Calculated properties

At the PBEsol on rescaled r2SCAN geometries level, a free-standing (0001) slab, 0.72 nm thick, of tantalum(III) nitride (space group P-6m2, No. 187) (thickness 5 atomic layers, two Ta-terminated surfaces, plus an ordered top-side O adlayer, areal density 6.7 at./nm², T = 300 K, I ∥ [11-20]) (remark: not checked against measurements; a slightly lower magnetic state may exist) shows a ballistic conductance per unit width for a Fermi level shift of -0.2 eV of 8.15 G₀/nm, a ballistic conductance per unit width for a Fermi level shift of -0.1 eV of 8.32 G₀/nm, a ballistic conductance per unit width for a Fermi level shift of +0.1 eV of 6.62 G₀/nm and a ballistic conductance per unit width for a Fermi level shift of +0.2 eV of 5.56 G₀/nm.

According to GGA-PBEsol, wurtzite AlN with 8.33% Lu on the cation sublattice ((0001) film, in-plane biaxial strain -1%, a single quasi-random Al44Lu4N48 configuration) (remark: not checked against measurements) has a lattice parameter a of 3.133 Å and a unit-cell edge c of 5.053 Å.

At the RPBE//r2SCAN+rVV10 level, the reaction Si2H6(g) → Si2H5* + H* (dissociative adsorption) at the two atoms of one dimer (bare Si and bare Si) on bare Si(001)-2×1 surface with one Ga atom buried just below the reaction site (cell cross-section 2.36 nm² parallel to the surface) (remark: not checked against measurements) shows a ΔE_ads before reaction (negative if bound) of 0.13 eV and a reaction energy from separated reactants to product of -1.56 eV.

According to LAK on r2SCAN geometries, a Ga atom (bonded to 4 O; 3.37 Å from the defect) at interstitial H (charge -1; as a hydroxyl; nearest metals Ga at 2.5 Å, Ga at 2.5 Å, Ga at 2.7 Å, Ga at 3.0 Å and Ga at 3.1 Å) in amorphous In-Ga oxide (In:Ga = 1:5) (remark: such values missed their lab check; a learned potential made the glass; metals trap two of the electrons, and in HSE06 such forms are almost never as stable as charge +1; includes a lasting rearrangement of the glass) has a C_Q (e²qQ/h) of ⁷¹Ga of -14.1 MHz.

According to r²SCAN, a Ga atom (bonded to 4 O; 2.60 Å from the defect) at interstitial H (charge +1; as a hydroxyl; nearest metals Zn at 2.4 Å, In at 2.6 Å, Ga at 2.6 Å, In at 2.8 Å and In at 2.9 Å) in amorphous InGaZnO4 cooled from the melt at 270 K/ps (remark: not checked against measurements; a learned potential made the glass; without the cell's charged background, about 0.2 eV higher per unit of positive charge; with the core hole its sign may differ) has a Ga 1s XPS binding energy shift (initial-state approximation) referenced to the mean of all Ga sites in the defect-free film of 0.19 eV and a Ga 1s binding energy shift without final-state effects, relative to the same atom in the absence of the defect of 0.29 eV.

At the GGA-PBEsol level, the [3-31] step on the (110) surface of tungsten silicide (C11b structure, unreconstructed, one layer high, from the vicinal (3 2 -3) surface with terraces 5.7 Å wide) (remark: the same calculation in r2SCAN+rVV10 missed its lab check) shows an energy to form one repeat length of step edge of 1164 meV and a step formation energy β per unit length of 148.5 meV/Å.

According to transition-state theory on r2SCAN+rVV10, the reaction O-H* + Ru(PhEt)(Et-chd) → O-Ru(PhEt)(Et-chd·H)* (Ru(PhEt)(Et-chd) = (1-ethyl-1,4-cyclohexadiene)(ethylbenzene)ruthenium) on a-HfO2 (6.7 OH/nm²) (A = 1.19 nm², P = 10 Pa) (remark: this method missed its lab check on sticking probabilities; a lower path may exist; a structure isn't fully relaxed; crowded by its periodic images; one patch of a glass that a learned potential made) has an Arrhenius activation energy for reaction from the adsorbed state (250 °C) of 1.38 eV, a log10(A / s⁻¹) for the reaction from the adsorbed state at 250 °C of 12.2, a lg(k/s⁻¹) for the reaction starting from the adsorbed state, 250 °C of -1.0, a log10(k_−1/s⁻¹) for the reverse step at 250 °C of 4.6 and a log10 of the forward turnover frequency in s⁻¹ at 250 °C, neglecting the reverse reaction of -3.5.

At the B3LYP-D4/C-PCM level, the second transition state in the aqueous cleavage of the Si-Ge bond of Si(GeH3)2F-GeH3 (a cluster model of SiGe) by F⁻ (3 further explicit waters, etchant at 1 mol/L, associative path; at this point: Si-Ge breaks) shows a r(Si–Ge_leaving) of 3.134 Å and an imag. freq. (abs. value) of 82 1/cm.